Calculated properties

| formula | space group | case | functional | result |
|---|---|---|---|---|
| Hf₅CN₄ | R3̄m, rhombohedral | - | DFT-LDA | DOS near EF (about ±0.2 eV) 0.294 states/eV per atom |
| tantalum tungsten silicide TaW₂Si₆ | C222, orthorhombic | - | r2SCAN+rVV10 | DOS near EF (about ±0.2 eV) 0.238 states/eV per atom |
| PtAl₂ intermetallic | I4/mmm, tetragonal | (001) plane strained biaxially by -3%, remaining dimensions unchanged | PW91 | DOS near EF (about ±0.2 eV) 0.224 states/eV per atom; average electron speed at the Fermi level 9.741 10⁵ m/s; strain energy Es 30.41 meV atom⁻¹; average of the two in-plane principal stresses (tension taken as positive) -11.35 GPa |
| gold chromium telluride AuCrTe₂ | P3̄m1, trigonal | - | DFT (PBEsol) | DOS near EF (about ±0.2 eV) 0.374 states/eV per atom; average electron speed at the Fermi level 5.274 10⁵ m/s; electron spin polarization in an energy window around EF 26.54 %; maximum site-projected spin moment 3.120 μB |